First-principles data

* Rb$_6$HgS$_4$ (P6$_3$mc), P-for-S substitution (8-fold site), 1 of 16 replaced: DFT (r2SCAN) unit-cell edge length a 10.42 angstrom, cell length c 8.011 angstrom, average distance from the impurity site to its closest neighbour 2.508 angstrom, lattice volume change on a per-atom basis 0.669 %
* β-RbCO$_2$, neutral He interstitial, 32-atom supercell, elemental reference states: DFT (LDA) (remark: doubtful: it includes the strain energy of another functional's geometry) E$_{form}$ 0.20 eV
* Ta$_3$Mo$_3$CN$_5$ (P2): DFT (PBEsol) v$_L$ (polycrystal) 7.442 km s⁻¹, transverse elastic wave velocity in the polycrystal 4.368 km s⁻¹, θ$_D$ from the mean sound velocity 662.0 K
* Ta3NbMn2 (P4/mmm): SevenNet-l3i5 (machine-learned potential) mean atomic volume 15.8 Å³/atom
* LaCo2AsN (Cmcm), (100) surface, 3.7 Å film: r2SCAN+rVV10 net spin moment 0.43 μ_B/atom
* Sr2PtNi3Ge4 (P-4m2), neutral Ge vacancy (site 1 of 3), 30-atom cell: DFT (PBEsol) DOS near E$_F$ (about ±0.4 eV) 0.644 states/eV per atom
* RbAgH$_2$Br$_4$ (I222), O-for-Br substitution, 1 of 16 replaced: hybrid DFT (HSE06) calculated largest E$_g$ near the Fermi energy 2.806 eV, calculated E$_{LUMO}$ − E$_{HOMO}$ 1.473 eV, total spin moment per cell 1 μB, maximum site-projected spin moment 0.330 μB
* Pt4Cu3Al3 (P3m1): DFT (PBEsol) mean atomic volume 15.3 Å³/atom